First-principles data

[r²SCAN+rVV10] monoclinic Tl3ScSb2Te6 (space group C2/m, monoclinic): magnitude of C_Q(Sb) = 25.7 MHz, highest pure quadrupole resonance frequency of antimony = 7.71 MHz
[r²SCAN] monoclinic BaCuF5 (space group C2/m, monoclinic): magnitude of C_Q(Cu) = 53.1 MHz, highest pure quadrupole resonance frequency of copper = 27.0 MHz
[r²SCAN] trigonal ScPd2AgGa2 (space group P-3m1, trigonal): magnitude of C_Q(Pd) = 84.4 MHz, highest pure quadrupole resonance frequency of palladium = 25.3 MHz, principal EFG component V_zz at the Ag site = 2.30 ×10²¹ V/m², EFG asymmetry parameter η at the Ag site = 0.00, principal EFG component V_zz at the Ga site = 9.08 ×10²¹ V/m², EFG asymmetry parameter η at the Ga site = 0.00
[r²SCAN] Ca2CuO2Br (space group R-3m): magnitude of C_Q(Cu) = 52.5 MHz, highest pure quadrupole resonance frequency of copper = 26.3 MHz, principal EFG component V_zz at the O site = 5.21 ×10²¹ V/m², EFG asymmetry parameter η at the O site = 0.00, magnitude of C_Q(O) = 3.23 MHz, highest pure quadrupole resonance frequency of oxygen = 0.968 MHz
[r²SCAN] ScInSeS (space group R3m): magnitude of C_Q(In) = 72.7 MHz, highest pure quadrupole resonance frequency of indium = 12.1 MHz, principal EFG component V_zz at the Se site = 4.88 ×10²¹ V/m², EFG asymmetry parameter η at the Se site = 0.00, principal EFG component V_zz at the S site = 1.04 ×10²¹ V/m², EFG asymmetry parameter η at the S site = 0.00
[r²SCAN] rhombohedral ZrTi3Sb4 (space group R3, rhombohedral): magnitude of C_Q(Ti) = 8.94 MHz, highest pure quadrupole resonance frequency of titanium = 1.89 MHz
[r²SCAN+rVV10] monoclinic InGeF5 (space group C2/m, monoclinic): magnitude of C_Q(Ge) = 47.0 MHz, highest pure quadrupole resonance frequency of germanium = 7.66 MHz
[r²SCAN] BaLu2F8 (space group C2/m): magnitude of C_Q(Lu) = 703 MHz, highest pure quadrupole resonance frequency of lutetium = 151 MHz
[r²SCAN+U] monoclinic Ca2MnHfO6 (space group P2_1/c, monoclinic): magnitude of C_Q(Mn) = 2.34 MHz, highest pure quadrupole resonance frequency of manganese = 0.639 MHz, principal EFG component V_zz at the Hf site = -2.90 ×10²¹ V/m², EFG asymmetry parameter η at the Hf site = 0.91, magnitude of C_Q(Hf) = 236 MHz, highest pure quadrupole resonance frequency of hafnium = 46.1 MHz
[r²SCAN] rhombohedral LaMg2Cu2Sn2 (space group R-3m, rhombohedral): magnitude of C_Q(Mg) = 0.508 MHz, highest pure quadrupole resonance frequency of magnesium = 0.152 MHz, principal EFG component V_zz at the Cu site = 3.57 ×10²¹ V/m², EFG asymmetry parameter η at the Cu site = 0.00, magnitude of C_Q(Cu) = 19.0 MHz, highest pure quadrupole resonance frequency of copper = 9.49 MHz
[r²SCAN] hexagonal Sc3IrPd2Al3 (space group P-62m, hexagonal): magnitude of C_Q(Pd) = 67.0 MHz, highest pure quadrupole resonance frequency of palladium = 20.1 MHz, principal EFG component V_zz at the Al site = 2.04 ×10²¹ V/m², EFG asymmetry parameter η at the Al site = 0.87, magnitude of C_Q(Al) = 7.25 MHz, highest pure quadrupole resonance frequency of aluminum = 1.96 MHz
[r²SCAN+rVV10] rhombohedral MgSb2Te4 (space group R-3m, rhombohedral): magnitude of C_Q(Sb) = 7.00 MHz, highest pure quadrupole resonance frequency of antimony = 2.10 MHz